Computed values

unsupported (101) nanosheet comprising 12 cationic layers of orthorhombic Pca21-Hf0.5Zr0.5O2, polar c axis, layer-by-layer Hf/Zr ordering, coverage of 3 H2O on each face with 1 H⁺ relocated from the positive to the negative face, both per 37 Å² by r²SCAN+rVV10 (remark: not checked against measurements) => effective coordination number in cation layer 1 (counted from the polarization's positive face) 6.0, effective coordination number in cation layer 2 (counted from the polarization's positive face) 7.0, effective coordination number in cation layer 3 (counted from the polarization's positive face) 6.8, effective coordination number in cation layer 4 (counted from the polarization's positive face) 6.8, effective coordination number in cation layer 5 (counted from the polarization's positive face) 6.8, effective coordination number in cation layer 6 (counted from the polarization's positive face) 6.8
monoclinic InGaZnO4 [P2/m, No. 10], Al atom occupying a Ga lattice site, Ga and Zn ordered in rows, charge 0, Cs symmetry, local vibrational mode: the only one, mainly a stretch of O-Al by r2SCAN (remark: may lie within the host's longitudinal optical band) => share of the mode's kinetic energy (on an O 1.80 Å from the defect's Al) 0.41, share of the mode's kinetic energy (on the defect's Al) 0.25
one Cl2 molecule on free-standing nanoporous graphene (one C6 ring removed, 6 pore-edge C atoms replaced by O), dissociated by r²SCAN+rVV10 (remark: some fragments have no bond to the sheet; one such state, which may not be the lowest) => Bader charge of the molecule's atoms together -1.05 e, shortest distance from the molecule's Cl to the sheet's C 2.66 Å, largest displacement of an atom of the sheet 0.06 Å, net spin moment 0.00 μB, size of the largest atomic moment that opposes the main one (in its PAW sphere) 0.17 μB, size of the largest atomic moment (in its PAW sphere) 0.17 μB
bare Ru(0001), C atom (bonded to 3 H and C) of intact adsorbed Pt(MeCp)Me3, coverage 0.99 per nm² by PBEsol ΔSCF on r²SCAN+rVV10 geometries (remark: its lab check passed, but had no case like this; partly dissociated, with a bond stretched by over 18%; at best metastable, as a reacted form is lower) => core-level C 1s binding energy (from the Fermi level, calibrated to one measured line) 284.91 eV
monoclinic HfO2 [P2_1/c, No. 14], complex formed by a Si atom occupying a Hf lattice site and a N interstitial defect, charge 0, spin 1/2, about C1 symmetry, nucleus: Si with 4 O at 1.68 to 1.85 Å and 1 N at 1.87 Å, part of the defect, 1.87 Å from the atom with the most spin by HSE06 (remark: this charge is never the stable one; the isotropic part lacks core polarization) => principal ²⁹Si hyperfine value (smallest in size) 31.5 MHz, principal ²⁹Si hyperfine value (middle in size) 32.6 MHz, principal ²⁹Si hyperfine value (largest in size) 33.9 MHz
non-crystalline In–Ga–Zn oxide with [In]:[Ga]:[Zn] = 3:1:2, O atom (bonded to 1 In and 2 Ga; to 1 In and 3 Ga without the defect; 2.33 Å from the defect) at an O vacancy holding one H (charge -1; as H on metal; the missing O was bonded to 2 In and 1 Ga; nearest metals In at 2.0 Å, In at 2.3 Å, Ga at 2.4 Å, Ga at 3.0 Å and Zn at 3.5 Å) by r2SCAN (remark: not checked against measurements; a learned potential made the glass; metals trap two of the electrons, and in HSE06 such forms are almost never as stable as charge +1; without the cell's charged background, about 0.2 eV higher per unit of positive charge; with the core hole its sign may differ) => initial-state O 1s binding-energy shift (relative to its element's mean in the defect-free film) -0.25 eV, initial-state O 1s binding-energy shift (relative to the same atom without the defect) 0.09 eV
amorphous Si3N4 with 4.3×10¹⁴ cm⁻² NH2 and 4.3×10¹⁴ cm⁻² NH, hexamethyldisilazane adsorbed, in-plane cell area 1.16 nm² by transition-state theory on ωB97M-V//r²SCAN+rVV10 (remark: not checked against measurements; one patch of a glass that a learned potential made; the slab has a lower form) => Arrhenius activation energy of molecular desorption (250 °C) 0.79 eV, log10 of the rate constant of molecular desorption in s⁻¹ (150 °C) 8.8, log10 of the rate constant of molecular desorption in s⁻¹ (250 °C) 10.6, log10 of the rate constant of molecular desorption in s⁻¹ (350 °C) 11.8, log10 of the rate constant of molecular desorption in s⁻¹ (450 °C) 12.7
O-vacancy defect in an a-In-Ga-O film composition of In:Ga = 1:2 (atomic), 180-atom supercell, sample 8 by HSE06 (relaxed in HSE06) + transition-state theory with r²SCAN prefactors (remark: a learned potential made the glass; not checked against measurements; corrected for the glass's own relaxation; a lower path may be missing) => activation energy of the defect's diffusivity (charge +2, 100 to 400 °C) 2.08 eV, log10 of the diffusivity's Arrhenius prefactor in cm²/s (charge +2, 100 to 400 °C) 0.1
a regular Si-O bond near the interface of amorphous SiO2 on amorphous InGaZnO4, 0.1 Å into the amorphous InGaZnO4 from interface 2, total charge 0, reaction: Si-O + H2 → Si-H + H-O by r2SCAN (remark: one path at one site in one model; an end point may not be fully relaxed; more than one step, with one saddle converged; the path dips below its start; not checked against measurements) => forward barrier 1.80 eV
tetragonal Al3Ta [I4/mmm, No. 139], (101) surface, outer planes as cut: Al/Al/Al/Ta at depths of 0.0/0.9/1.8/2.6 Å, axes: 3.8 × 3.8 × 8.6 Å by r²SCAN+rVV10//rev-vdW-DF2 (remark: not checked against measurements) => surface energy (at mid-range chemical potentials) 2.00 J/m2
gas-phase reaction SiMe3(NEt2) + NH3 → SiMe2(NH2)(NEt2) + CH4 by transition-state theory on CCSD(T)//PBE0-D3(BJ) (remark: not checked against measurements; the barrier from the reactants' complex may be much higher) => log10 of the rate per molecule in s⁻¹ under 100 Pa of the co-reactant (200 °C) -22.6, log10 of the rate per molecule in s⁻¹ under 100 Pa of the co-reactant (300 °C) -18.3, log10 of the rate per molecule in s⁻¹ under 100 Pa of the co-reactant (400 °C) -15.3
delta′-Al3Li [Pm-3m, No. 221] by RPBE + Boltzmann transport (remark: the same calculation in r2SCAN missed its lab check) => phonon-limited resistivity at 295 K 5.04 μΩ cm, phonon-limited resistivity at 373 K 6.64 μΩ cm, phonon-limited resistivity at 673 K 12.6 μΩ cm
an O vacancy in amorphous In-Ga-Zn oxide (In:Ga:Zn = 5:1:3), 168-atom sample no. 6 by DD-PBE0 (remark: a learned potential made the glass; not checked against measurements) => long-range migration barrier from the deepest site (charge +2) 1.36 eV
the gas-phase dissociative ionization e⁻ + BiCl2 → BiCl + Cl⁺ + 2 e⁻ by r²SCAN-D4//ωB97X-D3(BJ) (remark: not checked against measurements) => thermochemical threshold energy at 0 K 15.83 eV
gaseous Al(NH2), name: amidoaluminium by CCSD(T)//ωB97X-D3(BJ) (remark: not checked against measurements) => adiabatic ionization energy 8.48 eV
gaseous [WBr5]2 by ωB97M-V//PBE0-D3(BJ) (remark: a ground state's spin is unsure) => energy of the broken-symmetry singlet relative to the triplet 0.9 kJ/mol
the gas-phase ion-pair formation e⁻ + FeCpMe(CO) → FeCp(CO)⁺ + CH3⁻ + e⁻ by PBE0-D3(BJ)//ωB97X-D3(BJ) (remark: not checked against measurements; a ground state's spin is unsure) => thermochemical threshold energy at 0 K 8.86 eV
Ni at the Cu/β-Si3N4 coincidence phase boundary, (111) plane of Cu against (0001) plane of β-Si3N4, Γ = 1/0.50 atoms/nm², 9:1 interface supercell, twisted by 0°, Si3N4 lattice strained -0.3% and -0.3% by r2SCAN (remark: this method missed its lab check; an idealized interface, with no sites tried inside the Si3N4; the conductor would break within itself first; the fracture surfaces are metastable) => Rice-Wang change in the work of separation per solute atom (negative if embrittling) (solute on the Cu fracture surface) 0.30 eV, change in the work of separation per area (solute on the Cu fracture surface) 0.10 J/m²
metathesis reaction NbCl5 + Al(CH3)3 → Nb(CH3)Cl4 + Al(CH3)2Cl in the gas phase by transition-state theory with Eckart tunneling on ωB97M-V//ωB97X-D3(BJ) (remark: not checked against measurements; in ωB97M-V at 300 °C it's limited by collisions, so only an upper bound; overstated, as the saddle lies below the reactants) => log10 of the reaction probability per collision (100 °C, high-pressure limit) 0.0, log10 of the reaction probability per collision (200 °C, high-pressure limit) 0.0, log10 of the reaction probability per collision (300 °C, high-pressure limit) -0.1, log10 of the reaction probability per collision (400 °C, high-pressure limit) -0.6
hydroxylated m-ZrO2(-111) at a bridging OH coverage of 4.5 nm⁻², Si atom (in Cl3Si; bonded to 3 Cl, and to O of the surface) of the adsorbed product of the step O-H* + SiCl4 → O-SiCl3* + HCl, coverage 0.75 × 10¹⁴ cm⁻² by PBEsol ΔSCF on r²SCAN+rVV10 geometries (remark: its lab check passed, but had no case like this; the product may have lower forms) => core-level Si 2p3/2 binding energy (from the vacuum level of the adsorbate-free surface, calibrated to one measured line) 107.78 eV
layer of adsorbed CH3 on silicon-terminated CoSi2 (111), slab cell with a surface area of 1.12 nm² by rev-vdW-DF2 (remark: not checked against measurements; the surface itself rearranges; at best metastable in rev-vdW-DF2; a forced packing, past saturation) => mean adsorption energy per adsorbate (negative if bound) (13.5 per nm²) -1.19 eV
non-crystalline In–Ga–Zn oxide with [In]:[Ga]:[Zn] = 2:1:1, O atom (bonded to 4 In at 2.15 to 2.47 Å), defect-free, melt-quenched sample 7 by LAK on r²SCAN geometries (remark: such values missed their lab check; a learned potential made the glass) => quadrupole coupling C_Q of ¹⁷O -1.39 MHz
Ti(CH3CH(CH3)O)3(CH3C(CH3)O) adsorbed on Al-terminated γ-TiAl(110) by rev-vdW-DF2 => shortest bond from adsorbate Ti to surface Ti 2.78 Å, shortest bond from adsorbate Ti to surface Al 2.79 Å, shortest bond from adsorbate O to surface Al 1.87 Å, shortest bond from adsorbate C to surface Al 2.13 Å, longest C-C bond length within the adsorbate 1.52 Å, longest Ti-O bond length within the adsorbate 2.08 Å
[In(C6H5O2)(H2O)5]²⁺ complex in water, octahedral, singlet, ligand bound by 1 phenolic O, protonated at phenolic O; ligand, in any protonation state: catecholate by ωB97M-V/SMD//B3LYP-D4 with no outer waters => intrinsic atomic orbital charge on In 1.69 e, intrinsic atomic orbital charge on the catecholate ligand -0.56 e, mean intrinsic atomic orbital charge per water ligand 0.18 e, intrinsic atomic orbital charge on the most positive H 0.447 e